Q: What does BEEF-vdW on rescaled rev-vdW-DF2 geometries give for Mo/Si-terminated tetragonal MoSi₂(110) with one Mo atom at 4.6 Å depth replaced by F (F relaxes off the site) (remark: the same calculation in rev-vdW-DF2 missed its lab check on pure metals)?
A: The substitution energy (F taken from gaseous HF minus ½ H2, Mo returned to solid Mo) is 4.72 eV.